| crystal | case | method | remark | result |
|---|---|---|---|---|
| In on Si's site near the interface of HfO2/SiO2 on Si0.75Ge0.25(001) strained to Si | 3.0 Å into the Si0.75Ge0.25 from interface 1, the upper (001) face of Si0.75Ge0.25 against SiO2 | TASK | one site in one model; the same calculation in HSE06 missed its lab check | energy of the 0/-1 transition level relative to the valence-band edge of Si0.75Ge0.25 0.09 eV |
| near-interface Si vacancy in a pseudomorphic Si0.75Ge0.25/Si(001) heterostructure | 3.4 Å into the Si0.75Ge0.25 from interface 1, site bonded to 4 Si | TASK | one site in one model; a nearby site is lower; a lower state of another sort isn't counted; the same calculation in HSE06 missed its lab check | energy of the 0/-2 transition level relative to the valence-band edge of Si0.75Ge0.25 0.22 eV |
| Ge vacancy near the interface of SiO2 on relaxed Si0.75Ge0.25(001) | z = 7.9 Å into Si0.75Ge0.25, with z = 0 at interface 1, site surrounded by 1 Ge and 3 Si nearest neighbours | DFT-r2SCAN | one site in one model; one charge is only metastable; the same calculation in HSE06 missed its lab check | energy of the +2/+1 transition level relative to the valence-band edge of Si0.75Ge0.25 -0.48 eV; energy of the +1/0 transition level relative to the valence-band edge of Si0.75Ge0.25 -0.05 eV |